DFT results

crystal & space group & system & theory & remark & result \\
\hline
Ga(OH)₂ + H⁺ + 2e⁻ channel in the electron ionization of gas-phase GaH(OH)₂ & - & - & ωB97M-V//ωB97X-D3(BJ) & not checked against measurements & thermochemical threshold energy at 0 K 16.82 eV \\
gas-phase dissociative electron attachment e⁻ + SiMe3Et → SiMe3⁻ + C2H5 & - & - & r2SCAN-D4//ωB97X-D3(BJ) & not checked against measurements & thermochemical threshold energy at 0 K 2.72 eV \\
hydroxylated α-Al2O3(0001), with 15.3 bridging OH per nm² & - & reaction O-AlMe(OiPr)* → O-AlHMe* + Me2C=O (β-hydride elimination; following O-H* + AlMe2(OiPr) → O-AlMe(OiPr)* + CH4; the grafted Al is bonded to one O and one OH of the surface), 1.37 nm² cell & transition-state theory on HSE06-D3(BJ)//r2SCAN+rVV10 & not checked against measurements; a lower path may exist; the products lie above the transition state & log10 of the rate constant of crossing the barrier in s⁻¹ (100 °C) -17.3; log10 of the rate constant of crossing the barrier in s⁻¹ (200 °C) -10.7; log10 of the rate constant of crossing the barrier in s⁻¹ (300 °C) -6.5; log10 of the rate constant of crossing the barrier in s⁻¹ (400 °C) -3.5 \\
gaseous CH3CH2I & - & 10 Pa in 100 Pa of N2 & unimolecular rate theory on ωB97M(2)//PBE0-D3(BJ) & the same calculation in ωB97M-V missed its lab check on main-group rates & log10 of an upper bound on the total one-step unimolecular decomposition rate in s⁻¹ (100 °C) -16.8; log10 of an upper bound on the total one-step unimolecular decomposition rate in s⁻¹ (200 °C) -10.2; log10 of an upper bound on the total one-step unimolecular decomposition rate in s⁻¹ (300 °C) -6.0; log10 of an upper bound on the total one-step unimolecular decomposition rate in s⁻¹ (400 °C) -3.1; temperature at which an upper bound on the total one-step unimolecular decomposition rate reaches 0.01 s⁻¹ 450 °C \\
TiHBr₃ surface species on an Al₃Ti(110) slab with aluminum termination & - & - & optB88-vdW//rev-vdW-DF2 & the same calculation in rev-vdW-DF2 missed its lab check & formation energy (against Ti(s), HBr(g) and H2(g)) -6.20 eV \\
gas-phase dissociative ionization e⁻ + AlH(NMe2)2 → AlH(NMe2) + NMe2⁺ + 2 e⁻ & - & - & PBE0-D3(BJ)//ωB97X-D3(BJ) & not checked against measurements; a ground state's spin is unsure; the ion is taken intact, though it has a lower isomer & thermochemical threshold energy at 0 K 12.37 eV \\
initial complex formed between WBr₅ and SiH₂ in the gas phase en route to the insertion product W(SiH₂Br)Br₄ & - & doublet state & PW6B95-D3(BJ)//ωB97X-D3(BJ) & not checked against measurements; strong spin-orbit coupling is left out & enthalpy at 298 K relative to the separated reactants -142.3 kJ/mol \\
free-standing (011) slab of antipolar orthorhombic (Pbca) Hf₀.₅Zr₀.₅O₂ with 3 cation layers & - & hkl relative to a 10.0 Å × 5.2 Å × 5.1 Å cell, alternating Hf and Zr cation planes, unpassivated & HSE06 on r2SCAN+rVV10 geometries & not checked against measurements & energy of the crystal that it was cut from relative to the bulk monoclinic (P21/c) phase 55.4 meV per cation \\
near-interfacial V_O in an amorphous HfO₂/InGa₃Zn₂O₈ bilayer, both layers amorphous & - & 2.0 Å into the amorphous HfO2 from interface 1, total charge +1, reaction: H in the O vacancy → the vacancy + H on a nearby anion & r2SCAN + harmonic transition-state theory & one path at one site in one model; may include a change elsewhere in the stack; only H's modes are counted; no tunnelling; not checked against measurements & kinetic isotope effect on the forward rate, hydrogen over deuterium (at 125 °C) 1.8; kinetic isotope effect on the forward rate, hydrogen over deuterium (at 400 °C) 1.6 \\
gas-phase reaction AlMeCl2(C2H4) → AlMeCl2 + C2H4 & - & - & a collision-limit estimate on ωB97M(2)//PBE0-D3(BJ) & not checked against measurements & log10 of an upper bound on the high-pressure rate constant in s⁻¹ (200 °C) 12.5 \\
gas-phase conversion of WCl₅ to W(HCOO)Cl₄ via protonolysis by HCOOH with release of HCl & - & - & r2SCAN-D4//ωB97X-D3(BJ) & the same calculation in ωB97M-V missed its lab check on activation energies; strong spin-orbit coupling is left out & activation enthalpy at 298 K (from separated reactants, doublet path) 3.3 kJ/mol \\
gaseous AlCl(OEt) & - & name: chloro(ethoxo)aluminium & ωB97M-V//ωB97X-D3(BJ) & - & Al 3s share of the extra electron's orbital in the relaxed anion 54 %; Al 3p share of the extra electron's orbital in the relaxed anion 24 %; Cl 3p share of the extra electron's orbital in the relaxed anion 12 %; share of the extra electron's orbital in the relaxed anion that lies outside the free atoms' occupied shells 5 %; root-mean-square radius of the extra electron's orbital in the relaxed anion 1.9 Å \\
InAs (F-43m) with Se on 3.7% of the As sites (6.6×10²⁰ cm⁻³) & - & periodic array of neutral dopants, at the undoped r2SCAN+rVV10 lattice, no spin-orbit coupling & TASK on r2SCAN geometries & the same calculation in HSE06 missed its lab check & rise of the absorption edge (undoped host with as many electrons in rigid bands) 1.403 eV; optical effective mass (undoped host with as many electrons in rigid bands) 0.264 m_e; unscreened plasma energy (undoped host with as many electrons in rigid bands) 1.85 eV \\
SiFI* → SiI* + F* step on the Si-terminated IrSi(011) slab (axes b < a < c) & - & - & rev-vdW-DF2 & not checked against measurements; an adsorbate has partly split & reaction energy (each species adsorbed separately) 0.09 eV \\
the reaction Rh(CH2CHCH2)(CO)2* → Rh(CH2CHCH)(CO)2* + H* on Rh(211) & - & - & r2SCAN+rVV10//rev-vdW-DF2 & the same calculation in rev-vdW-DF2 missed its lab check; the slab's lower magnetic state isn't used & activation barrier from the adsorbed reactant 0.40 eV; energy of the transition state relative to the gas-phase reactant -4.50 eV \\
product complex for the gas-phase ligand-exchange reaction Zn(CH₃)₂ + AlH₃ → ZnH(CH₃) + AlH₂(CH₃) & - & total electron spin 0 & ωB97M-V//ωB97X-D3(BJ) & not checked against measurements & enthalpy at 298 K relative to the separated reactants -111.3 kJ/mol \\
beta-Si₃N₄ & - & nearest-neighbor Si_N–V_N pair, charge +1, spin 1/2, on the N site with 3 Si at a mean 1.73 Å and the N site with 3 Si at a mean 1.74 Å, about C1 symmetry, nucleus: Si with 4 N at 1.72 to 1.73 Å, 2.9 Å from the atom with the most spin & DD-PBE0 on HSE06 geometries & - & net spin on the atom (in its Voronoi cell) 0.011 electrons \\
SiPh(OMe)3 adsorbed on W(110), with half a layer of O in threefold hollows (2×1) & - & molecularly adsorbed at 0.59 per nm² & r2SCAN+rVV10 & not checked against measurements & adsorption energy (negative if bound) -1.59 eV \\
isolated system of one neutral fluorine atom and one neutral xenon atom & - & zero of energy at infinitely separated atoms, lowest electronic state obtained & scalar-relativistic LDA & not checked against measurements & interaction energy (1.1 Å apart) 46.32 eV; interaction energy (1.2 Å apart) 27.60 eV; interaction energy (1.3 Å apart) 16.29 eV; interaction energy (1.4 Å apart) 9.427 eV; interaction energy (1.5 Å apart) 5.206 eV; interaction energy (1.6 Å apart) 2.569 eV \\
bare Ir(111) surface & - & Cl atom (bonded to Mo, and to Ir of the surface; Cl-Mo 2.57 Å, Cl-surface Ir 2.38 Å; one of 2 alike) of intact adsorbed MoOCl4, at a coverage of 0.98/nm² & PBEsol ΔSCF on r2SCAN+rVV10 geometries & not checked against measurements; partly dissociated, with a bond stretched by over 18%; at best metastable, as a reacted form is lower & core-level Cl 2p3/2 binding-energy shift (relative to Cl bonded to Mo in gaseous MoOCl4, after adding the adsorbate-free surface's work function) -2.01 eV \\
an isolated pair of neutral C and Cu atoms & - & lowest electronic state found, spin-unrestricted & scalar-relativistic r2SCAN & - & expectation value of S² (0.9 Å apart) 3.75; expectation value of S² (1 Å apart) 3.75; expectation value of S² (1.1 Å apart) 3.76; expectation value of S² (1.2 Å apart) 3.76; expectation value of S² (1.3 Å apart) 3.77; expectation value of S² (1.4 Å apart) 3.77 \\
pristine Mo(110) & - & reaction MoOCl4 → MoOCl3* + Cl* at a full inhibitor layer of pyridine (bound by pyridine → C5H4N* + ½ H2; 4.6 per nm²), less one molecule per cell,, 1.54 nm² periodic slab model & r2SCAN+rVV10 & not checked against measurements; the inhibitors move aside, over an unknown barrier & reaction energy (from the separated reactants to the adsorbed products) -4.09 eV \\
pristine Co(0001) & - & reaction Ru(EtCp)2 → C14H17Ru* + H* (by C-H scission; Ru(EtCp)2 = bis(ethylcyclopentadienyl)ruthenium) at a full inhibitor layer of acetic acid (bound by AcOH → C2H3O2* + ½ H2; 6.8 per nm²), less one molecule per cell,, 1.47 nm² surface unit cell, gas-phase pressure of 10 Pa & transition-state theory on optB88-vdW//r2SCAN+rVV10 & not checked against measurements; assumes that the H is carried off; with estimated vibrations & log10 of the net rate per site in s⁻¹, ignoring competing reactions (150 °C) -6.1; log10 of the net rate per site in s⁻¹, ignoring competing reactions (250 °C) -5.2; log10 of the net rate per site in s⁻¹, ignoring competing reactions (350 °C) -4.5 \\
H interstitial defect in a low-density amorphous InGaZnO₄ network (5.53 g cm⁻³) & - & realization no. 5 of the 168-atom cell, electron chemical potential at the CBM, atomic reference ½H₂ & HISS & a learned potential made the glass; not checked against measurements; includes a lasting rearrangement of the glass & formation energy at the most stable site (charge -1, as a hydroxyl beside two trapped electrons) -0.74 eV \\
otherwise H-covered Si(001)-2×1 & - & reaction SiCl2(g) → SiCl2* (addition to dangling bonds; the Si atom bridges the two sites) at the two atoms of one dimer (bare Si and bare Si), 2.36 nm² cell & HSE06-D3(BJ)//r2SCAN+rVV10 & r2SCAN+rVV10 missed its lab check on barriers; a lower path may exist & activation barrier (from the adsorbed state) 0.89 eV; transition-state energy (relative to the separated reactants) -1.36 eV; reverse barrier 1.50 eV \\
organosilicate glass (SiCOH) with one methyl group to each Si (modelled as Si22C22O33H66) & - & one H2O molecule, at one cell's lowest site, centred 2.29 Å from the nearest atom of the undisturbed glass, closest contact H to O 2.09 Å, at rest & r2SCAN+rVV10 & the glass is a bond-switching model & harmonic wavenumber of the guest with the glass held still (highest mode) 3830 cm-1; harmonic wavenumber of the guest with the glass held still (2nd highest mode) 3690 cm-1; harmonic wavenumber of the guest with the glass held still (3rd highest mode) 1610 cm-1; harmonic wavenumber of the guest with the glass held still (4th highest mode) 500 cm-1; harmonic wavenumber of the guest with the glass held still (5th highest mode) 270 cm-1; harmonic wavenumber of the guest with the glass held still (6th highest mode) 260 cm-1 \\
a free-standing (101) film of 5 cation layers cut from tetragonal (P42/nmc) HfO2 & - & indexed on a 3.6 × 3.6 × 5.2 Å cell, in-plane lattice relaxed, with areas as cut, bare & r2SCAN on r2SCAN+rVV10 geometries & not checked against measurements; the film left that phase as it relaxed, and what it became depends on the search & excess energy per surface area (mean of both faces, relative to the crystal) 0.850 J/m²; energy relative to the bulk monoclinic (P21/c) phase 384.6 meV per cation; magnitude of the difference between its faces' vacuum levels 0.01 eV \\
α-cristobalite SiO₂(101) with 4.9 single Si-OH groups per nm² & - & reaction O-SiMe2(NMe2)* → O-SiHMe2* + MeN=CH2 (β-hydride elimination; following O-H* + SiMe2(NMe2)2 → O-SiMe2(NMe2)* + HNMe2; the grafted Si is bonded to one O of the surface), 1.63 nm² simulation cell & ωB97M-V//r2SCAN+rVV10 with a CCSD(T) cluster correction & not checked against measurements & reaction energy (to the separated products) 2.29 eV; reaction energy (to the adsorbed products, before desorption) 2.03 eV; desorption energy of the gaseous product 0.27 eV \\
Al & Fm3̄m & densely packed step exposing a triangular microfacet (step B) on the (111) facet, 1 ML high, unreconstructed & RPBE on rescaled PBEsol geometries & the same calculation in r2SCAN+rVV10 missed its lab check; not converged with the slab's thickness or the k-mesh; not resolved from 1 & ratio of step energies (this one's per length to that of the A step (close-packed, with a square microfacet)) 1.04 \\
Ca₂Ag₇ & Cmcm & at the r2SCAN equilibrium geometry, lattice constants ordered b < a < c & PBEsol + Boltzmann transport with a constant mean free path & the same calculation in r2SCAN missed its lab check & apparent carrier density from the size of the mean Hall coefficient at 295 K 1.58 ×10²² cm⁻³; Hall mobility at 295 K per nm of mean free path 2.35 cm²/(V s) \\
product complex for the gas-phase ligand-exchange reaction Ta(CH₃)₃Cl₂ + AlH₃ → TaH(CH₃)₂Cl₂ + AlH₂(CH₃) & - & total electron spin 0 & r2SCAN-D4//ωB97X-D3(BJ) & not checked against measurements & enthalpy at 298 K relative to the separated reactants -116.3 kJ/mol \\
CCH₂CH₂C* → CCH₂CHC* + H* on Ru(0001) & - & - & rev-vdW-DF2 & not checked against measurements & reaction energy (each species adsorbed separately) -0.21 eV \\